DFT results

When LiFeF4 (I41/a) is calculated with r²SCAN+U, the formation enthalpy is -2.75 eV atom⁻¹.
We ran r²SCAN on titanium manganese beryllium silicide (Ti2Mn2BeSi) (C2/m, monoclinic) and found that its formation enthalpy is -0.40 eV atom⁻¹.
When beryllium manganese sulfide (BeMn2S4) (Fd-3m, cubic) is calculated with r²SCAN, the formation enthalpy is -0.93 eV atom⁻¹.
When Tl2ThF6 (P-62m) is calculated with r²SCAN+rVV10, the formation enthalpy is -3.37 eV atom⁻¹.